Simulation summary

We ran DFT-HSE06 on K2PaCl4F2 (space group C2/m, #12) and found that its theoretical E_gap is 3.34 eV.